With DFT (PBEsol), we obtain for a neutral Li interstitial in Na3SbO3 in I-43m (28-atom cell) a net spin moment of the cell of 1 μB and a largest spin moment on one atom of 0.023 μB.
Calculations on monoclinic ordered InSe0.75S0.25 in Cm, no. 8 with PBE+D3(BJ) yield a calculated band gap of 0.41 eV.
Calculations on monoclinic Al4In2P3As3 in Cm, no. 8 with DFT (PBE) yield a mean electron effective mass of 0.11 electron masses.
Calculations on the (010) surface of V2TaMoC4 in C2/m (7.5 Å film) with DFT (PBEsol) yield a density of states within about 0.2 eV of the Fermi level of 0.595 states/eV per atom.
With DFT (PBE), we obtain for the (110) surface of tetragonal RhCoAl2 in P4/mmm, no. 123 (film thickness 6.2 Å) a density of states within about 0.2 eV of the Fermi level of 0.564 states/eV per atom, a spin polarisation near the Fermi level of -17.90 % and a largest spin moment on one atom of 0.441 μB.
Calculations on the (11-20) surface of ScInAl2N4 in P3m1 (8.3 Å film) with DFT (PBE) yield an electron affinity of 3.31 eV.
Calculations on the (001) surface of α-cristobalite germania (film thickness 7.2 Å) with PET-MAD-S 1.6 (machine-learned potential) yield a surface energy of 1.66 J/m².
Calculations on a nanosheet of δ-gallium(II) selenide (thickness of 2 layers) with r2SCAN+D3(BJ) yield an electron affinity of 3.66 eV. In the lab, GaSe (phase not stated) shows an electron affinity of 3.35 eV.